Within HSE06 hybrid DFT, oxygen vacancy (V_O) close to the interface between amorphous Al2O3 and amorphous InGa3Zn2O8 (site in the amorphous InGa3Zn2O8 film, 3.9 Å off interface 2, bonds to 2 gallium and 1 zinc) (remark: one site in one model; a metastable level; the glass itself may hold the carrier; this method missed its lab check; includes rebonding) is found to have a Franck–Condon (vertical) transition level from charge +1 to 0, above Ev of a-InGa3Zn2O8 of 3.25 eV, an energy gained by relaxing the defect in charge state 0 from the geometry of charge state +1 of 1.29 eV, a Franck–Condon (vertical) transition level from charge 0 to +1, above Ev of a-InGa3Zn2O8 of 0.66 eV, an energy gained by relaxing the defect in charge state +1 from the geometry of charge state 0 of 1.30 eV and a mass-weighted atomic displacement on charge capture or emission, ΔQ (+1/0) of 5.6 amu^½ Å.